First-principles data

Formula & Space group & Theory & Result & measured \\
\hline
PbGeS2 & Pmc21, #26 & r2SCAN+rVV10 & density 6.17 g/cm³; energy above competing phases 37 meV/atom; cohesive energy 3.81 eV/atom & - \\
hafnium titanium antimonide HfTiSb & I4/mmm, #139 & r²SCAN & density 9.57 g/cm³; energy above competing phases 7 meV/atom; cohesive energy 5.11 eV/atom; states at Fermi level 0.55 per eV per atom & - \\
Sc2In4O9 & P-3c1 & r2SCAN+U & density 6.18 g/cm³; energy above competing phases 41 meV/atom & - \\
yttrium titanium germanide YTiGe & I4/mmm, #139 & vdW-DF-cx & density 5.68 g/cm³ & - \\
BaCa2(CO3)2F2 & Cmcm & r²SCAN & density 3.63 g/cm³; energy above competing phases -1 meV/atom; cohesive energy 5.96 eV/atom & density = 3.62 g/cm³ (podlesnoite) \\
copper zinc gallium telluride CuZn2GaTe4 & I-42m, #121 & r²SCAN & density 5.76 g/cm³; energy above competing phases 5 meV/atom; cohesive energy 2.79 eV/atom & - \\
CdC2N4H8S2Br2 & Pnma, #62 & r2SCAN+rVV10 & density 2.81 g/cm³; energy above competing phases 68 meV/atom; cohesive energy 3.75 eV/atom & - \\
bismuth scandium sulfide BiSc7S5 & Cmcm, #63 & r2SCAN+rVV10 & density 4.57 g/cm³; energy above competing phases 17 meV/atom; cohesive energy 5.45 eV/atom; states at Fermi level 0.64 per eV per atom & - \\
hafnium silicide Hf3Si & P42/n, #86 & r2SCAN+rVV10 & density 11.93 g/cm³; energy above competing phases 42 meV/atom; cohesive energy 6.78 eV/atom; states at Fermi level 0.78 per eV per atom & - \\
barium calcium germanide BaCaGe & Pnma, #62 & r²SCAN & density 4.15 g/cm³; energy above competing phases -37 meV/atom; cohesive energy 3.38 eV/atom & - \\
RaFe2(PO4)2 & P21/c, #14 & r2SCAN+U & density 4.91 g/cm³; energy above competing phases 39 meV/atom & - \\
PtSnBi & P2/m & r²SCAN & density 11.48 g/cm³; energy above competing phases 73 meV/atom; cohesive energy 4.07 eV/atom; states at Fermi level 0.48 per eV per atom & - \\
MgPd2Sb & Fm-3m & r2SCAN+rVV10 & density 8.83 g/cm³; energy above competing phases 22 meV/atom; cohesive energy 3.97 eV/atom; states at Fermi level 0.29 per eV per atom & - \\
Dy-Mn compound Dy6Mn23 & Fm-3m, #225 & r²SCAN & density 7.23 g/cm³; energy above competing phases -36 meV/atom; states at Fermi level 0.43 per eV per atom & - \\
barium manganese iron oxide BaMn2Fe4O11 & P63/mmc, #194 & r2SCAN+U & density 5.60 g/cm³; energy above competing phases 51 meV/atom & - \\
Li-Ir-Al compound LiIrAl2 & Fm-3m, #225 & r²SCAN & density 7.78 g/cm³; energy above competing phases -30 meV/atom; cohesive energy 4.75 eV/atom; states at Fermi level 0.37 per eV per atom & - \\